Simulation summary

At the r2SCAN level, CuInPb2 (#63) shows an atomic volume of 25.1 A^3/atom.
At the r2SCAN level, Hf2Hg (P63/mmc) shows an atomic volume of 22.1 A^3/atom.